{"compound": "saltonseaite (K3NaMnCl6)", "space_group": "R-3c", "method": "r²SCAN+U+rVV10", "mean Bader basin volume (K) [Å³]": 20.6, "mean Bader basin volume (Na) [Å³]": 9.5, "mean Bader basin volume (Mn) [Å³]": 11.1, "mean Bader basin volume (Cl) [Å³]": 32.8}
{"compound": "InSn2Bi", "space_group": "Fm-3m", "method": "r²SCAN+rVV10", "mean Bader basin volume (In) [Å³]": 25.5, "mean Bader basin volume (Sn) [Å³]": 27.8, "mean Bader basin volume (Bi) [Å³]": 29.8}
{"compound": "ZnAl2Se4 (zinc aluminum selenide)", "space_group": "I-4", "method": "DFT-r2SCAN", "mean Bader basin volume (Zn) [Å³]": 14.7, "mean Bader basin volume (Al) [Å³]": 6.3, "mean Bader basin volume (Se) [Å³]": 35.5}
{"compound": "In5Ga4Bi2", "space_group": "C2/m", "method": "DFT-r2SCAN", "mean Bader basin volume (In) [Å³]": 26.6, "mean Bader basin volume (Ga) [Å³]": 21.4, "mean Bader basin volume (Bi) [Å³]": 34.9}